Computed values

Compound	Case	Theory	Remark	Chlorine 2p3/2 electron binding energy below the Fermi level after calibration against a single experimental peak [eV]
Ru(0001) slab with an ordered (2×2) overlayer of O adatoms in threefold hcp positions (¼ monolayer)	Cl atom (bonded to Ru of the surface) of reacted SOCl2 (split into OS (on Ru) and 2 × Cl (on Ru)), surface coverage 0.99 nm⁻²	PBEsol ΔSCF on r2SCAN+rVV10 geometries	other products may be lower	197.15